First-principles data

r²SCAN predicts that La2FeSn4 (space group No. 38) has a shear modulus of elasticity of 35 GPa and a Young's modulus of elasticity of 88 GPa.
r²SCAN gives Mg3Si9B36C (space group R3m) a shear modulus of elasticity of 128 GPa and a Young's modulus of elasticity of 306 GPa.
r²SCAN predicts that NbVO5 (space group No. 82) has a shear modulus of elasticity of 30 GPa and a Young's modulus of elasticity of 74 GPa.
r²SCAN predicts that Ni8Sn (space group No. 139) has a shear modulus of elasticity of 84 GPa and a Young's modulus of elasticity of 220 GPa.